Computed values

Compound & System & Functional & Remark & Quadrupole coupling C_Q of ¹⁷O [MHz] \\
\hline
a-InGaZnO$_{4}$ at a low density of 5.53 g/cm³ & O atom (bonded to 3 Ga; 2.81 Å from the defect) at an O vacancy holding one H (charge +1; as H on metal; the missing O was bonded to 1 In, 1 Ga and 2 Zn; nearest metals Ga at 1.9 Å, Zn at 2.0 Å, In at 2.3 Å, Zn at 2.6 Å and Ga at 3.5 Å) & LAK on r2SCAN geometries & such values missed their lab check; a learned potential made the glass & 4.45 \\